Simulation summary

Formula  System  Method  Remark  Result
amorphous InGaZnO4  O atom (neighbours Ga at 2.03 Å (which has 6 O), In at 2.12 Å (5 O), In at 2.18 Å (6 O), In at 2.50 Å (6 O)), defect-free, quenched sample 4, 1 eV broadening, energy scale calibrated to ZnO's measured peak  r2SCAN with half a core hole  such values missed their lab check; a learned potential made the glass  X-ray absorption onset E_onset at the O K edge (0.25 Mb criterion) 531.50 eV; centroid energy of the O K-edge absorption spectrum between 528 and 548 eV 538.55 eV; energy of the 1st of 4 peaks in the oxygen K-edge X-ray absorption spectrum 533.2 eV; O K-edge absorption peak energy (2nd of 4 peaks) 534.6 eV; photon energy at the 3rd of 4 O K-edge absorption maxima 539.9 eV; O K-edge NEXAFS peak position (4th of 4) 546.9 eV
1,3-dimethylimidazol-2-ylidene adsorbed on α-cristobalite SiO2(101) with 2.4 OSiMe3 and 2.4 OH per nm²  adsorbed without dissociation, 0.61/nm²  r2SCAN+rVV10  distant slab atoms move, so it may depend on the cell's size; one of several forms of this termination  E_def,surf 0.56 eV; E(adsorbate in adsorbed geometry) − E(relaxed free adsorbate) 0.05 eV; interaction energy of the deformed adsorbate and surface -1.70 eV; dispersion component of the adsorption energy from the nonlocal correlation functional -0.49 eV
Cl solute atom at a CSL interface of Cu(111) and Ru(0001)  ground-state site, 1 solute atom / 0.72 nm², 13:12 surface-cell match, in-plane rotation 16.1°, strain in Ru -2.7% and -2.7%  r²SCAN  an idealized interface, with no sites tried inside the Ru  nearest Ru neighbor distance of the Cl solute 2.41 Å; nearest Cu neighbor distance of the Cl solute 2.55 Å; net Bader charge of the Cl solute -0.59 e; Cl solute Voronoi volume 13.3 Å^3
m-HfO2 (011) slab in vacuum (P21/c, 8 cation layers)  each face with 3 O exchanged for NH per 37 Å²  r2SCAN+rVV10  not checked against measurements  cation-plane spacing d(1–2), numbered from the outermost plane, mean of top and bottom 1.353 Å; cation-plane spacing d(2–3), numbered from the outermost plane, mean of top and bottom 2.170 Å; cation-plane spacing d(3–4), numbered from the outermost plane, mean of top and bottom 1.517 Å; cation-plane spacing d(4–5), numbered from the outermost plane, mean of top and bottom 2.146 Å
the reaction N2H4* → NH2NH* + H* on Ru(0001) precovered with 1.3 PhEt per nm²  1.59 nm² cell, PhEt: ethylbenzene  optB88-vdW//rev-vdW-DF2  the same calculation in rev-vdW-DF2 missed its lab check on clean surfaces' barriers  reaction barrier measured from the adsorbed reactant 0.88 eV; reverse Ea relative to isolated adsorbed products 1.60 eV
reaction Ti(NH)F4* + H* → Ti(NH)F3* + HF* on the N/Ti-terminated TiN(100) surface  -  rev-vdW-DF2  this method missed its lab check; a reactant or product has no intact minimum  activation barrier with respect to the separately adsorbed reactants 1.32 eV
Si(100)-(2×1) with one OH and one H on each dimer (OH all on the same side of the row) and adsorbed XeF2  adsorbed without dissociation, 0.85/nm²  r2SCAN+rVV10  at best metastable, as a reacted form is lower in r2SCAN+rVV10  E_def,surf 0.04 eV; E(adsorbate in adsorbed geometry) − E(relaxed free adsorbate) 0.02 eV; interaction energy of the deformed adsorbate and surface -0.52 eV; dispersion component of the adsorption energy from the nonlocal correlation functional -0.19 eV; change in zero-point energy upon adsorption 0.02 eV; harmonic wavenumber of the highest-frequency adsorbate mode 528 cm^-1
transfer of one N(CH3)2 ligand from adsorbed Mo(N(CH3)2)2 to the Mo(111) surface (leaving adsorbed Mo(N(CH3)2))  -  rev-vdW-DF2  this method puts whole depositions too far uphill  reaction energy at infinite separation of the adsorbed species 0.08 eV